Computed values

Compound & Symmetry & Functional & Computed band gap including spin-orbit coupling [eV] \\
\hline
TiZr₄Hf₂ & C2/m, No. 12 & r²SCAN & 0.00 \\
OsU₃Na₄N₈ & R-3m, No. 166 & HSE06 & 0.39 \\